Simulation summary

Formula & Case & Functional & Remark & Areal density of O(film)–Ni(electrode) contacts [per nm²] & d_min(O_film–Ni_electrode) [Å] & Average length of interfacial contacts between O atoms of the film and Ni atoms of the electrode [Å] & Areal density of Hf(film)–Ni(electrode) contacts [per nm²] & d_min(Hf_film–Ni_electrode) [Å] & Average length of interfacial contacts between Hf atoms of the film and Ni atoms of the electrode [Å] \\
\hline
Ni(111)/Pca2_1-HfO2(111)/Ni(111) junction in short circuit & 6 cation planes thick, fcc Ni strained to fit the film, abrupt single-domain model, polarization counted from cubic fluorite, at the interface that the polarization points toward & r2SCAN+rVV10 & not checked against measurements & 11.1 & 1.90 & 2.06 & 42.4 & 2.65 & 3.16 \\